Calculated properties

1. ordered HfSSe₀.₅Te₀.₅ in P3m1: r²SCAN+rVV10 volume per atom 25.3 Å^3/atom
2. MnSbS3 in R-3, -0.8% biaxial strain in the (0001) plane: vdW-DF-C09 (remark: doubtful: the gap is so narrow that the bands may be inverted) hole eff. mass (directional harmonic avg.) 1.105 m_0
3. GeC₃ in P-4m2: PET-OMAD-S (machine-learned potential) formation energy 0.80 eV atom⁻¹
4. Ti₆HfC₇ in R-3m, (0001) plane strained biaxially by -4.5%: GFN1-xTB (tight binding) volume per atom 9.5 Å^3/atom
5. ordered AlP₀.₈As₀.₂ in I-4, (001) plane strained biaxially by -2%: DFT-PBEsol min. optical phonon freq. at Γ (imag. as negative) 132.8 cm^-1, average ε_∞ 8.561, long-wavelength index of refraction (isotropic average) 2.926
6. SrCaZr2O6 in Cmmm: DFT (r2SCAN) volume per atom 13.6 Å^3/atom
7. Al₂InAsSb₂ in Cm, lattice fixed to that of GaAl₂AsSb₂: DFT-PBEsol θ_D^el 263.4 K
8. ZnNa₂O₂ in P2₁/c: PW91 (remark: doubtful: it includes the strain energy of another functional's geometry) formation energy -1.41 eV atom⁻¹ [experimental value: ZnNa2O2 (phase not stated): formation enthalpy = -188 kcal/mol (298 K)]
9. Tl₂Te₅ in I4/m: DFT-PBEsol volume per atom 33.5 Å^3/atom
10. HfZn₂O₄ in Fd-3m: DFT-PBE formation energy -2.11 eV atom⁻¹
11. GeGaSbTe₄ in R3m: rVV10 (remark: doubtful) mean density of states in a window of roughly ±0.2 eV centred on E_F 0.663 states/eV per atom
12. HfGeSi₂O₈ in Immm: DFT-PBEsol volume per atom 9.4 Å^3/atom